Calculated properties

According to DFT-PBEsol, FeNi4 (I4/m) has a net magnetization of 1.01 Bohr magnetons per atom. Experimentally, FeNi4 (fcc, Fm-3m) has a saturation moment per atom of 1 μB (0 K).
At the DFT-r2SCAN level, Nb2Mo5 (C2/m) shows a density of states N(E) averaged over approximately E_F ± 0.2 eV of 0.497 states/eV per atom.
According to DFT-PBEsol, ordered Mg0.25Cd0.25Hg0.5Se (I-42m) (remark: doubtful: the gap is so narrow that the bands may be inverted) has an average electron effective mass of 0.03 m_e.
At the GFN1-xTB (tight binding) level, ordered Ga0.375Al0.625P0.125As0.875 (Pm) (+0.8% uniaxial strain along [001]) shows an energy relative to the unstrained structure of 0.420 meV atom⁻¹ and a uniaxial stress (+ tensile, − compressive) of 0.751 GPa.
According to DFT-HSE06, Ba2ScFeO6 (P4/mmm) (P4/mmm order with 67% unlike pairs) has a largest single-site spin moment (m_max) of 3.193 μB.
At the optB88-vdW level, BaSr2MgTe4 (P2/m) shows a hole effective mass m_h* harmonically averaged over directions of 0.321 m_e.
At the DFT-r2SCAN level, RaSr2RhO5 (Immm) shows a cell volume per atom of 15.4 A^3/atom.
At the DFT-PBEsol level, Fe2NiPtGe8 (Immm) (on the lattice of Fe2CoNiGe8) shows an average distance from each atom to its closest neighbor of 2.258 Å and an average of the 6 shortest interatomic distances from the Pt site of 2.408 Å.
According to MACE-MPA-0 (machine-learned potential), ordered Ta1.5Nb0.5Mo (I4/mmm) (+0.5% biaxial strain in the (001) plane) has an energy relative to the unstrained structure of 1.106 meV atom⁻¹ and a mean in-plane stress σ_∥ (positive = tensile) of 2.026 GPa.
According to DFT-r2SCAN, Hf3V2C3N2 (I4/mmm) has a compression modulus of 260 GPa.
According to DFT-HSE06, RuTiTaO6 (P4_2nm) (-1% biaxial strain in the (001) plane) has a calculated bandgap of 1.69 eV.
At the revTPSS level, Hg2CrAl3O8 (R-3m) (remark: doubtful) shows a hole effective mass m_h* harmonically averaged over directions of 3.999 m_e.